We ran PBEsol on trigonal Rb2KCrI6 (P-3m1) and found that its volume is 46 Å³ per atom.
We ran r2SCAN on rhombohedral InGa2BAs4 (R3m) and found that its lattice constant a is 3.942 Å, its lattice constant c is 39.08 Å, its density is 5.350 g/cm³ and its mean distance to the nearest neighbour is 2.342 Å.
When tetragonal Ni5PdIn2 (I4/mmm) is calculated with PBEsol, the lowest optical phonon at the zone centre (negative if imaginary) is 56.74 cm⁻¹.
We ran LDA+SOC on tetragonal HfNbC2 (P4/mmm) and found that its density of states within about 0.2 eV of the Fermi level is 0.308 states/eV per atom and its mean Fermi velocity is 6.868 10⁵ m/s.